Simulation summary

* Y₃Sn₆N₁₁ (P4bm, tetragonal): PET-OMAD-S (machine-learned potential) formation energy -0.2 eV/atom
* Li4FeTe3O12 (P2): PBE+U cell parameter a 5.025 angstrom, cell parameter along the b axis 8.643 angstrom, length of lattice vector c 5.219 angstrom, β (conventional cell) 91.00 °
* Al₂PAs (R3m, rhombohedral): LDA (VWN) calculated minimum vertical band gap 2.094 eV
* MnCoSn4 (I422): r2SCAN (remark: not the ground state) N(E) within ~0.2 eV of EF 0.549 states/eV per atom, spin polarization around the Fermi energy -19.38 %, highest spin moment of any atom 3.363 Bohr magnetons
* ScGaP₂O₈ (P4̄, tetragonal): HSE06 calculated minimum vertical band gap 6.865 eV
* Pb₂Si₄C₃Ge₃ (P3m1, trigonal): rev-vdW-DF2 average volume per atom 18 A^3/atom
* CsMgF₃ (Pm3̄m, cubic): PET-OMat-S (machine-learned potential) compression modulus 64 GPa
* CuAu-ordered Ga₂AsSb: r2SCAN wavenumber of the lowest-lying optical phonon at the Brillouin zone centre (negative if imaginary) 64.80 cm-1
* Si5C3Ge2 (R3m), +1% biaxial strain in the (0001) plane: PBE+D3 N(E) within ~0.2 eV of EF 0.219 states/eV per atom
* LiScS₂ (R3̄m, rhombohedral), biaxial ε∥ = -1%, (0001) plane: PET-OMAD-S+D3(BJ) (machine-learned potential) wavenumber of the lowest-lying optical phonon at the Brillouin zone centre (negative if imaginary) 217.2 cm-1
* YZrCl₂, 2D slab: PBE (remark: doubtful) work function 4.9 eV
* BiPSe4 (Cmcm): PBE formation energy -0.1 eV/atom
* Sr₂HfTiO₆ (P4/mmm, tetragonal), at a pressure of 8 GPa: LDA average volume per atom 12 A^3/atom
* Mn₂CO (R3̄m, rhombohedral): LDA average volume per atom 8 A^3/atom
* zincblende PbTe (F4̄3m, cubic): HSE06 calculated E_gap 1.0 eV; vs measured: PbTe (Fm-3m): band gap 0.31 eV (direct)
* PdSi (Pm3̄m, cubic): PBE compression modulus 150 GPa